Simulation summary

Formula; Symmetry; Method; Remark; Energy of formation [eV/atom]
NbTlNa2O4; I-42m; DFT (LDA); -; -2.23
TiZnCu2S2Se2; Ama2; DFT-PBEsol; -; -0.60
In2CuNi; P-6m2; DFT (LDA); doubtful: it includes the strain energy of another functional's geometry; 0.13
ScInN2; P-3m1; DFT-r2SCAN; -; -1.02
IrAsTe; Pca2_1; optB88-vdW; doubtful: it includes the strain energy of another functional's geometry; -0.23
SnAgZr; I4/mmm; OFR2; doubtful: it includes the strain energy of another functional's geometry; -0.35
Al4CuCo5WTi; Pmmm; DFT-r2SCAN; doubtful: it includes the strain energy of another functional's geometry; -0.33
Ga2InB3As6; P3m1; AM05; -; 0.09
Ni3Ir3Hf2; Pmmm; DFT-r2SCAN; -; -0.69
Mn2Ge4SeTe5; C2/m; DFT-PBEsol; not the ground state; -0.06
Ta3Ni; Pm-3n; DFT-HSE06; -; -0.04
Au2GeSe3; Cmc2_1; DFT-PBEsol; -; -0.05